| crystal | case | functional | remark | result |
|---|---|---|---|---|
| sigma-5 (210)[001] symmetric tilt grain boundary in fcc Rh with Sn impurity | substituting for Rh 1.1 Å from the boundary plane, one solute atom per 0.81 nm² | DFT (r2SCAN) | this method missed its lab check | energy of the segregated solute minus that of the solute on a substitutional site in bulk Rh -0.44 eV |
| Mn at the Rh/β-Si₃N₄ coincidence phase boundary, (111) plane of Rh against (0001) plane of β-Si₃N₄ | substituting on the most compressed Rh site, one solute atom per 1.56 nm², matched at 25:3 surface cells, rotated by 30°, Si3N4 strained by 2% and 2% | DFT (r2SCAN) | not checked against measurements; an idealized interface, with no sites tried inside the Si3N4 | energy of the segregated solute minus that of the solute on a substitutional site in bulk Rh -0.19 eV |
| Cu at the Rh/TiN coincidence phase boundary with (111) planes facing each other and Ti-terminated TiN | one solute atom per 1.00 nm², matched at 16:13 surface cells, rotated by 13.9°, TiN strained by -0.4% and -0.4% | DFT-PBEsol | not checked against measurements; an idealized interface, with no sites tried inside the TiN | E_seg at the most favorable segregation site, relative to a substitutional site in bulk Rh (negative if bound) -0.18 eV |
| Cl at the Rh(111)‖3C-SiC(111) coincidence interface, SiC being Si-terminated | substituting for Rh 2.6 Å from the interface plane, one solute atom per 0.75 nm², matched at 4:3 surface cells, rotated by 30°, SiC strained by 0.7% and 0.7% | DFT (r2SCAN) | not checked against measurements; an idealized interface, with no sites tried inside the SiC | energy of the segregated solute minus that of the solute on a substitutional site in bulk Rh -0.77 eV |